| crystal | symmetry | functional | E_form [eV per atom] |
|---|---|---|---|
| In2SbAs | Pmm2, orthorhombic | PBE | -0.2 |